Computed values

| Crystal | Space group | System | Theory | Remark | Result |
|---|---|---|---|---|---|
| Hf2TiVTa4Ge4 | No. 38 | - | MS2 | - | average DOS within approximately ±0.4 eV of the Fermi level 0.507 states/eV per atom |
| Li2CdGe | Fm-3m | neutral Ge vacancy, 32-atom cell | WC | doubtful | average DOS within approximately ±0.4 eV of the Fermi level 0.296 states/eV per atom |
| Fe2AlGe | P4/mmm | - | DFT-PBEsol | - | average DOS within approximately ±0.4 eV of the Fermi level 0.876 states/eV per atom; max. atomic spin moment ms 0.000 μ_B; degree of spin polarisation around EF -3.81 % |
| Ta4Al3 | P6/mmm | - | MGGAC | - | average DOS within approximately ±0.4 eV of the Fermi level 0.678 states/eV per atom |
| AuCu5Sn3Bi3 | No. 156 | - | OFR2 | - | average DOS within approximately ±0.4 eV of the Fermi level 0.399 states/eV per atom |
| ordered Nb3Te0.5S0.5 | No. 200 | - | DFT-r2SCAN | - | average DOS within approximately ±0.4 eV of the Fermi level 0.528 states/eV per atom; Hill-averaged shear modulus GH 82.53 GPa; aggregate Young's modulus Y (VRH) 213.3 GPa; VRH Poisson's ratio 0.292; vL (polycrystal) 5.713 km/s; polycrystalline transverse sound velocity 3.094 km/s |
| Sr2Ag3AlSn4 | No. 21 | Eu_Sr, 1 in 6 | DFT-r2SCAN | - | average DOS within approximately ±0.4 eV of the Fermi level 0.422 states/eV per atom; degree of spin polarisation around EF 43.76 %; total spin magnetic moment of the cell 6.926 μ_B; max. atomic spin moment ms 6.536 μ_B |
| TiNbCo8Cu2 | No. 8 | - | DFT-r2SCAN | doubtful | average DOS within approximately ±0.4 eV of the Fermi level 0.962 states/eV per atom; degree of spin polarisation around EF -44.96 %; max. atomic spin moment ms 1.946 μ_B |
| V3GaN | No. 63 | Ga_V⁰ (site 2 of 2), 30-atom cell | r2SCAN+SOC | - | average DOS within approximately ±0.4 eV of the Fermi level 0.665 states/eV per atom |
| TaPt12In3 | No. 123 | Ge_In (site 1 of 2), 1 in 6 | DFT-HSE06 | - | average DOS within approximately ±0.4 eV of the Fermi level 0.349 states/eV per atom |
| Sc4O | No. 221 | Hf_Sc (12-fold site), 1 in 32 | DFT-PBEsol | - | average DOS within approximately ±0.4 eV of the Fermi level 1.343 states/eV per atom |
| TiTa3 | P4/mmm | neutral Ta vacancy (next to 4 Ta and 4 Ti), 32-atom cell | DFT-r2SCAN | - | average DOS within approximately ±0.4 eV of the Fermi level 1.381 states/eV per atom |
| LaAu2Ge2 | No. 129 | v_Ge⁰ (5-fold site), 30-atom cell | DFT-PBEsol | - | average DOS within approximately ±0.4 eV of the Fermi level 0.428 states/eV per atom |
| Nb4C2SiSn | P-6m2 | - | r2SCAN+SOC | - | average DOS within approximately ±0.4 eV of the Fermi level 0.450 states/eV per atom |
| BaSrPdAl | R3m | Ni substituting for Al, 1 in 7 | r2SCAN+rVV10 | - | average DOS within approximately ±0.4 eV of the Fermi level 0.844 states/eV per atom |
| Ta2Pd9Ga | No. 123 | v_Ta⁰, 24-atom cell | LAK | - | average DOS within approximately ±0.4 eV of the Fermi level 0.457 states/eV per atom |
| Hf4CN3 | P4/mmm | neutral C vacancy, 32-atom cell | DFT-PBEsol | - | average DOS within approximately ±0.4 eV of the Fermi level 0.289 states/eV per atom |
| Sc6GeAs2Te3 | P-1 | neutral Te vacancy (site 1 of 2), 36-atom cell | DFT-r2SCAN | - | average DOS within approximately ±0.4 eV of the Fermi level 0.434 states/eV per atom |
| Pd3Ag5 | No. 65 | In_Ag (site 2 of 3), 1 in 20 | DFT-r2SCAN | - | average DOS within approximately ±0.4 eV of the Fermi level 0.313 states/eV per atom |
| YAgAl | No. 157 | Al_i⁰, 54-atom cell | DFT-r2SCAN | - | average DOS within approximately ±0.4 eV of the Fermi level 0.503 states/eV per atom |
| Ti3Nb2VN6 | No. 25 | Bi_Nb (site 1 of 2), 1 in 8 | DFT-PBEsol | - | average DOS within approximately ±0.4 eV of the Fermi level 0.462 states/eV per atom |
| MgCu4In | No. 216 | - | TM | - | average DOS within approximately ±0.4 eV of the Fermi level 0.402 states/eV per atom |
| trigonal barium disilicide | No. 164 | Na_Ba, 16.7% Na | DFT-HSE06 | - | average DOS within approximately ±0.4 eV of the Fermi level 0.212 states/eV per atom |
| TiGaAl | No. 141 | v_Al⁰, 24-atom cell | DFT-HSE06 | - | average DOS within approximately ±0.4 eV of the Fermi level 0.360 states/eV per atom |